Simulation summary

At the DFT-PBEsol level, hcp Ir (space group P63/mmc) shows a lattice parameter a of 2.721 Å, a length of lattice vector c of 4.403 Å, a density ρ of 22.62 g/cm^3, a ⟨dNN⟩ of 2.704 Å and a mean separation ⟨d⟩ between iridium and its 12 closest neighbors of 2.712 Å. In the lab, Ir (cubic, Fm-3m) shows a density of 22.5 g/cm³.
According to PET-OMat-S+D3(BJ) (machine-learned potential), monoclinic FeSeS (space group #10) (1/1 SL) has a cell volume per atom of 14.7 A^3/atom.
At the HSE06@PBE level, a 2D form of Sb2Se2Te (remark: doubtful) shows an E_vac − E_CBM of 3.95 eV.
At the DFT-PBEsol level, Mg3Sb2As2P2 (space group Cmm2) (1 + 1 superlattice) shows a heat of formation of -0.09 eV per atom.
At the DFT-PBE level, Al2SbAs (space group Pmn21) (2 + 2 superlattice) shows a bulk modulus B of 57 GPa.
According to DFT-PBE, MoWGe2Si2 (space group Cmm2) (2 + 2 superlattice) has a heat of formation of -0.19 eV per atom.
According to RPBE, orthorhombic MnWSi2 (space group #38) has a DOS within ~0.4 eV of EF of 0.697 states/eV per atom.
According to DFT-HSE06, a 2D form of PtSe2 (bilayer, 180° twist, Se above subsurface Se) has a theoretical lowest direct bandgap of 1.607 eV.
According to DFT (LDA), B4 MgSe has a hole effective mass (harmonic mean over directions) of 0.471 m_e.
According to DFT (LDA), a sheet of Al2GeI2 (two layers, parallel, I over Ge) has a theoretical Eg of 0.00 eV.
According to DFT-PBEsol, monoclinic Si6GeCSn4 (space group #7) (2/2 SL) has a cell volume per atom of 21.8 A^3/atom.
According to rev-vdW-DF2, a 2D form of HgGeSe2 (bilayer, one layer rotated by 180°, Se directly above Se) (remark: doubtful) has an ionisation energy of 5.61 eV.
At the DFT (LDA) level, a 2D form of SnSiCS (2L, parallel, top-layer Sn over bottom-layer S) (remark: doubtful) shows an ionisation energy of 3.63 eV.
At the PET-OMat-S (machine-learned potential) level, monoclinic BaPd2As2 (space group #12) shows a heat of formation of -0.74 eV per atom.
According to DFT (LDA), a 2D form of PtO2 (2L, parallel orientation, O eclipsing O) has an ionisation energy of 6.93 eV.
At the DFT-PBEsol level, rhombohedral Mo2As2O (space group #166) shows a DOS within ~0.4 eV of EF of 0.706 states/eV per atom.